Simulation summary

crystal & symmetry & system & measured & method & remark & result \\
\hline
tetragonal Sn2Rh (1 0 1) surface & I4/mcm, #140 & d_slab = 8.5 Å & - & HISS & doubtful & electronic density of states near the Fermi level (within about 0.2 eV) 0.450 states/eV per atom \\
monoclinic LiCsTeBr2Cl4 & C2, #5 & - & - & SevenNet-l3i5+D3(BJ) (machine-learned potential) & - & formation energy from the elements -1.30 eV atom⁻¹ \\
stishovite (SiO2) & - & (1 1 0) face, d_slab = 8.9 Å & SiO2 (phase not stated): mean surface energy = 0.287 J/m² (surface free energy in vacuo) & r2SCAN+D3(BJ) & - & surface formation energy 1.81 J/m2 \\
triclinic Zn7Mg5Ge6O24 & P1, #1 & - & - & r2SCAN+D3(BJ)-ATM & doubtful: it includes the strain energy of another functional's geometry & mixing energy relative to Zn2GeO4 and Mg2GeO4 in the R-3 structure -1.962 meV per atom \\
cubic Sc4C3 & I-43d, #220 & substitutional Ti on the Sc site, substituted fraction x = 1/32 & - & DFT-HSE06 & - & calculated max. energy gap near E_F 0.938 eV; calculated occupied-unoccupied gap 0.000 eV \\
monoclinic CrMo2HfN4 & Pm, #6 & - & - & DFT-PBEsol & - & electronic density of states near the Fermi level (within about 0.4 eV) 0.409 states/eV per atom; spin polarization around the Fermi energy -2.27 %; largest local spin magnetic moment μ_spin 1.774 μ_B \\
hexagonal Mo3Zn2O8 & P63mc, #186 & substitutional Mn on the Zn site (6-fold site), substituted fraction x = 1/4 & - & DFT (LDA) & - & net spin magnetisation per cell 5 μ_B; largest local spin magnetic moment μ_spin 4.683 μ_B \\
FePtO2 & - & film, in (11-20) orientation,, around 8 Å in thickness, indices relative to the ordered structure's axes, outermost Fe exchanged for Ni & - & DFT-PBEsol & - & mean NN distance 1.911 Å; vertical distance between the top and bottom atoms 6.974 Å; d_NN between a substituted site and the rest of the film 1.867 Å \\
tetragonal InSr2BaO & P4/mmm, #123 & - & - & DFT-PBEsol & - & electronic density of states near the Fermi level (within about 0.4 eV) 0.658 states/eV per atom \\
tetragonal AlMn2Si (1 1 0) surface & P4/mmm, #123 & d_slab = 6.1 Å & - & r2SCAN+rVV10 & - & work function φ 4.62 eV \\
Ca3Cu2 & P4/mbm & Pt substituting for Cu, 1 in 12 & - & DFT (LDA) & - & electronic density of states near the Fermi level (within about 0.4 eV) 0.661 states/eV per atom \\
triclinic ordered Ga0.125Al0.875Sb & P1, #1 & neutral vacant Al site (site 2 of 7), relative to the pure elements, supercell of 48 atoms & - & DFT-HSE06 & doubtful: it includes the strain energy of another functional's geometry & formation enthalpy 3.71 eV \\
tetragonal ordered Ta0.5Nb0.5Sn2 & I4/mcm, #140 & - & - & optB86b-vdW & - & electronic density of states near the Fermi level (within about 0.4 eV) 0.594 states/eV per atom \\
monoclinic Ag2SrTe2 (0 0 1) surface & C2/c, #15 & d_slab = 10.1 Å & - & DFT-PBEsol & - & electron affinity (EA) 3.32 eV \\
orthorhombic ordered MnSi1.5Ge0.5 & Amm2, #38 & - & - & DFT-PBEsol & - & volumetric mass density 6.167 g/cm³; mean NN distance 2.432 Å; cell length a 4.394 Å; b 4.398 Å; c-axis length 7.433 Å; average bond length from Si to its 10 closest atoms 2.516 Å \\
La2ZnCd2Ga2 & Cm & - & - & DFT-r2SCAN & - & average bond length from Zn to its 2 closest atoms 2.692 Å; average bond length from Cd to its 2 closest atoms 2.748 Å \\
CaLa3Y4C16 & I4mm & - & - & PET-OMAD-S (machine-learned potential) & - & volume 14.9 Å3/atom \\
tetragonal Ta2AgNaN4 & I-4, #82 & - & - & DFT (LDA) & - & calculated VBM–CBM gap 1.51 eV \\
cubic Cr2ZnTe4 & Fd-3m, #227 & neutral vacant Cr site, relative to the pure elements, supercell of 28 atoms & - & DFT-HSE06 & doubtful: it includes the strain energy of another functional's geometry & formation enthalpy 3.43 eV \\
tetragonal Ag8Au (1 0 0) surface & I4/mmm, #139 & d_slab = 17.2 Å & - & GAM & doubtful: it includes the strain energy of another functional's geometry & surface formation energy 0.75 J/m2 \\
trigonal IrBaSbO6 & P312, #149 & - & - & DFT-PBEsol & - & min. optical phonon freq. at Γ (imag. as negative) 87.18 cm⁻¹ \\
tetragonal NbGdO4 (0 0 1) surface & - & d_slab = 8.3 Å & - & DFT-PBEsol & - & mean NN distance 1.932 Å; film thickness measured between the outermost atomic centers 7.315 Å; shortest interatomic distance d_min 1.827 Å \\
PdSe2 & Pa-3 & (010) surface, 15.0 Å film & - & DFT-PBEsol & - & mean NN distance 2.466 Å; film thickness measured between the outermost atomic centers 13.98 Å; shortest interatomic distance d_min 2.402 Å \\
rhombohedral CuAu3Mg4 (11-20) surface & R-3m, #166 & d_slab = 6.8 Å & - & DFT-PBEsol & - & surface formation energy 1.00 J/m2 \\